Task: estimate the PBEsol on HSE06 geometries result for the As(Si)-Cl(C) associate in 4H-SiC (P6_3mc) (4H polytype, charge -1, spin 1/2, on the hexagonal site of C and the hexagonal site of Si, about C1 symmetry, nucleus: Si with 4 C at 1.88 to 1.89 Å, 2.66 Å from the atom with the most spin).
Answer: net spin within the atom's Voronoi cell 0.053 electrons

Q: What does harmonic transition-state theory on rev-vdW-DF2 give for the dissociation of adsorbed IrCl(CO)3 to adsorbed IrCl(CO)2 and CO on the Ir(111) surface with NH preadsorbed at a coverage of 5.8 nm⁻² (1.03 nm² of surface per periodic cell) (remark: this method missed its lab check on clean surfaces' barriers; the layer rearranges into a higher form than its reference, and a lower one may exist; may be too fast, as any rise to the separated fragments isn't counted)?
A: The log10 of the reactive sticking probability at 300 °C, assuming no blocking by the layer is 0.0.